Computed values

| compound | space group | system | method | result |
|---|---|---|---|---|
| Mg₂AsTe₂ | P6₃/mmc | pressure: 3 GPa | PBE | N(E) within ~0.2 eV of EF 0.620 states/eV per atom |
| Ni₂InSn | Fm3̄m | (001) plane strained biaxially by +1% | PBE | N(E) within ~0.2 eV of EF 0.343 states/eV per atom; average electron speed at the Fermi level 7.633 10⁵ m/s; ΔE vs. the undeformed cell 0.953 meV per atom |